Simulation summary

monoclinic Al2SSe2 (No. 9) | r2SCAN meta-GGA | direction-averaged optical dielectric constant: 4.987 | n_∞ (orientational average): 2.233
monoclinic WTi2C3 (No. 8) | HSE12 | N(E) within ~0.2 eV of E_F: 0.123 states/eV per atom
tetragonal LuGeTe (No. 129) | PET-MAD-S 1.6 (machine-learned potential) | lowest zone-center optical phonon frequency (negative if imaginary): 63.49 cm⁻¹
orthorhombic PdAu3 (No. 69) | r2SCAN meta-GGA | V/N: 16.8 Å3/atom
Na4SeS (P4/mmm) | LC-ωPBE | calculated energy gap: 7.95 eV
monoclinic Cd3Zn2Se3Te2 (No. 8) | GGA-PBEsol | direction-averaged hole mass m_h (harmonic mean): 0.155 m0
rhombohedral LiSc2TaO6 (No. 146), +1.5% biaxial strain in the (0001) plane | r2SCAN meta-GGA | V/N: 11.8 Å3/atom
monoclinic Sr2Sn4Sb3As (No. 8) | PET-OMAD-S (machine-learned potential) | E_f: -0.48 eV atom⁻¹
tetragonal CsNa2CuO2 (No. 139) | GGA-PBEsol | average electron effective mass: 0.53 m0
rhombohedral TiZr4 (No. 166) | GGA-PBEsol | V/N: 20.8 Å3/atom
tetragonal Rb4SeTe (No. 123) | GGA-PBEsol | C33: 24.22 GPa | C44: 5.67 GPa | ν_VRH: 0.304 | isotropic aggregate V_P: 2.599 km s⁻¹ | polycrystalline transverse sound velocity: 1.379 km s⁻¹ | Debye temperature from elastic wave velocities: 128.1 K
rhombohedral Al2CO (No. 166), +2.25% biaxial strain in the (10-10) plane, other dimensions held | GGA-PBEsol | calculated minimum direct band gap: 0.329 eV
ZrSnPtS6 (P3m1) | HSE06+D3(BJ) | calculated energy gap: 1.02 eV
PbNbO3 (Pm-3m) | DFT-LDA | N(E) within ~0.2 eV of E_F: 0.387 states/eV per atom | shear modulus (VRH average): 41.27 GPa | aggregate Young's modulus Y (VRH): 116.2 GPa | C11: 382.8 GPa | C12: 125.8 GPa | C44: 14.49 GPa
cubic ZrSi (No. 225) | HSE06 hybrid DFT | N(E) within ~0.2 eV of E_F: 0.193 states/eV per atom | average Fermi velocity: 5.229 10⁵ m/s
tetragonal Cd9Li (No. 123) | MACE-MPA-0 (machine-learned potential) | V/N: 21.7 Å3/atom
orthorhombic Ti2IrSi5 (No. 21), on the lattice of Ti2IrAl5 | WC | N(E) within ~0.2 eV of E_F: 0.567 states/eV per atom
rhombohedral PbSc2RuO6 (No. 146) | r²SCAN+rVV10 | V/N: 12.6 Å3/atom
tetragonal ZrNbN2 (No. 123), +3.38% shear strain between [110] and [001] | DFT-LDA | N(E) within ~0.2 eV of E_F: 0.440 states/eV per atom | average Fermi velocity: 8.361 10⁵ m/s | elastic strain energy: 4.112 meV/atom | shear component of the stress tensor: 3.780 GPa
monoclinic Mg2Zn3Se3S2 (No. 8) | MACE-MPA-0+D3(BJ) (machine-learned potential) | E_f: -0.98 eV atom⁻¹
monoclinic Sr2MnCdO2Se2 (No. 8) | HSEsol | calculated energy gap: 2.53 eV
cubic Ba2AuAs (No. 225) | r2SCAN meta-GGA | calculated energy gap: 0.83 eV
orthorhombic Ga3AlPAs3 (No. 25) | r2SCAN meta-GGA | lowest zone-center optical phonon frequency (negative if imaginary): 73.06 cm⁻¹ | direction-averaged optical dielectric constant: 10.12 | n_∞ (orientational average): 3.181
wurtzite ZnO (P63mc), -2.4% biaxial strain in the (10-10) plane | HSE06 hybrid DFT | calculated energy gap: 2.52 eV; vs measured: unstrained ZnO (P63mc): band gap 3.3 eV (298 K)
monoclinic In2AlGaSe4 (No. 5) | GGA-PBEsol | E_f: -0.56 eV atom⁻¹
cubic Pd2AgSb (No. 225) | GAM | N(E) within ~0.2 eV of E_F: 0.432 states/eV per atom | average Fermi velocity: 6.845 10⁵ m/s | shear modulus (VRH average): 35.17 GPa | aggregate Young's modulus Y (VRH): 94.54 GPa | C11: 117.7 GPa | C12: 92.61 GPa
tetragonal Ga4NPAs2 (No. 82) | GGA-PBEsol | E_f: -0.30 eV atom⁻¹
BaSrFe2O6 (Fm-3m) | HSE06 hybrid DFT | N(E) within ~0.2 eV of E_F: 0.083 states/eV per atom | degree of spin polarisation around E_F: 100 % | maximum local spin moment: 3.682 μ_B
orthorhombic As2OS2 (No. 36) | rVV10 (remark: without LO-TO splitting) | highest phonon wavenumber at q = 0 (without LO–TO splitting): 715 cm⁻¹
tetragonal Ag2ZnPbSe4 (No. 82) | GGA-PBEsol | lowest zone-center optical phonon frequency (negative if imaginary): 27.54 cm⁻¹
Na (Im-3m), -1.5% biaxial strain in the (111) plane | HISS | N(E) within ~0.2 eV of E_F: 0.411 states/eV per atom | average Fermi velocity: 12.08 10⁵ m/s
rhombohedral Ga2SnI6 (No. 146) | rVV10 | V/N: 40.1 Å3/atom